Calculated properties

crystal	symmetry	theory	remark	energy of mixing from HfZr3O8 and HfSn3O8 in the P-42m structure [meV/atom]
ordered Hf₀.₅Zr₀.₅SnO₄	No. 16	DFT-PBE	doubtful: the cell and its end members may not have kept one structure	-4.386